First-principles data

Compound & Symmetry & Case & Method & Result & measured \\
\hline
NiTaSi & Pnma & non-spin-polarized & DFT (r2SCAN) & density ρ 11.19 g/cm³; cohesive energy (E_coh) 6.47 eV atom⁻¹; electronic DOS g(EF) 0.526 per eV per atom & - \\
Na4BO3Cl & R3m & - & DFT (PBE) & density ρ 1.81 g/cm³; cohesive energy (E_coh) 4.18 eV atom⁻¹ & - \\
MgS2O7 & P21 & - & DFT (PBE) & density ρ 2.34 g/cm³; decomposition energy (negative if stable) -68 meV per atom; cohesive energy (E_coh) 4.58 eV atom⁻¹ & - \\
CaBiO2Cl & Pcca & no spin & r2SCAN+rVV10 & density ρ 4.97 g/cm³; cohesive energy (E_coh) 4.58 eV atom⁻¹ & - \\
VO2H & Pnma & - & DFT (r2SCAN) & density ρ 3.99 g/cm³; decomposition energy (negative if stable) -15 meV per atom; cohesive energy (E_coh) 5.24 eV atom⁻¹; electronic DOS g(EF) 0.07 per eV per atom & density 4 g/cm³ (montroseite) \\
Co3O5B & P2/m & - & r2SCAN+U & density ρ 5.26 g/cm³; decomposition energy (negative if stable) 44 meV per atom & - \\
Ta2CuTlS4 & P3m1 & - & r2SCAN+rVV10 & density ρ 8.54 g/cm³; decomposition energy (negative if stable) 31 meV per atom; cohesive energy (E_coh) 5.41 eV atom⁻¹; electronic DOS g(EF) 0.23 per eV per atom & - \\
CoCsO2 & P4/nmm & - & r2SCAN+U & density ρ 5.32 g/cm³; decomposition energy (negative if stable) 67 meV per atom & - \\
LaHCl2 & P63/mmc & - & rev-vdW-DF2 & density ρ 3.89 g/cm³; decomposition energy (negative if stable) -14 meV per atom & - \\
GaMgSbTe & P3m1 & - & r2SCAN+rVV10 & density ρ 4.62 g/cm³; decomposition energy (negative if stable) 45 meV per atom; cohesive energy (E_coh) 3.11 eV atom⁻¹ & - \\
Sr2Ir3Be & P63/mmc & - & DFT (r2SCAN) & density ρ 11.51 g/cm³; decomposition energy (negative if stable) 239 meV per atom; cohesive energy (E_coh) 4.99 eV atom⁻¹; electronic DOS g(EF) 0.84 per eV per atom & - \\
Tc2BiNaO6 & Pmc21 & - & DFT (r2SCAN) & density ρ 7.34 g/cm³; cohesive energy (E_coh) 4.92 eV atom⁻¹ & - \\